Calculated properties

compound	space group	case	theory	remark	result
AlN	P6₃mc	ordered alloy with Si substituting for 1 of 8 Al atoms, wurtzite structure, neutral Al7SiN8 cell of symmetry P3m1, in tension along [0001], other stresses relaxed	DFT-r2SCAN	run without spin, though a magnetic state lies lower at the highest stress	true tensile stress at 1% strain 3.07 GPa; true tensile stress at 2.5% strain 7.96 GPa; true tensile stress at 5% strain 16.3 GPa; true tensile stress at 7.5% strain 24.1 GPa; true tensile stress at 10% strain 30.4 GPa; true tensile stress at 12.5% strain 31.8 GPa
GaAs	F-43m	ordered alloy with Al substituting for 1 of 8 Ga atoms, neutral Ga7AlAs8 cell of symmetry F-43m, in tension along [111], other stresses relaxed	DFT-r2SCAN	-	true tensile stress at 1% strain 1.41 GPa; true tensile stress at 2.5% strain 3.43 GPa; true tensile stress at 5% strain 6.50 GPa; true tensile stress at 7.5% strain 9.15 GPa; true tensile stress at 10% strain 11.3 GPa; true tensile stress at 12.5% strain 12.7 GPa
Si	Fd-3m	ordered alloy with C substituting for 1 of 16 Si atoms, neutral Si15C cell of symmetry F-43m, in tension along [111], other stresses relaxed	RPBE	-	true tensile stress at 1% strain 1.76 GPa; true tensile stress at 2.5% strain 4.31 GPa; true tensile stress at 5% strain 8.22 GPa; true tensile stress at 7.5% strain 11.4 GPa; true tensile stress at 8.8% strain 12.2 GPa; true tensile stress at 10% strain 12.7 GPa
Ge	Fd-3m	in uniaxial strain normal to (100), lateral lattice held	DFT-PBEsol	-	true tensile stress at 36% strain 16.3 GPa; true tensile stress at 39% strain 16.0 GPa
GaN	P6₃mc	ordered alloy with Sc substituting for 1 of 2 Ga atoms, wurtzite structure, neutral GaScN2 cell of symmetry P3m1, Sc fills whole (0001) planes, in tension along [0001], other stresses relaxed	DFT-PBEsol	-	true tensile stress at 1% strain 1.25 GPa; true tensile stress at 2.5% strain 3.44 GPa; true tensile stress at 5% strain 7.60 GPa; true tensile stress at 7.5% strain 12.2 GPa; true tensile stress at 10% strain 16.8 GPa; true tensile stress at 12.5% strain 21.1 GPa
CoSi₂	Fm-3m	fluorite-type structure, under a constant hydrostatic pressure of 4 GPa, in tension along [111], other stresses relaxed, stress and strain counted from the hydrostatic state	DFT-r2SCAN	the structure may change to another form before the highest stress; past the first instability in r2SCAN	true tensile stress at 25% strain 37.1 GPa; true tensile stress at 27.5% strain 39.1 GPa; true tensile stress at 30% strain 40.5 GPa; true tensile stress at 32.5% strain 41.2 GPa; true tensile stress at 35% strain 40.5 GPa; true tensile stress at 37.5% strain 38.0 GPa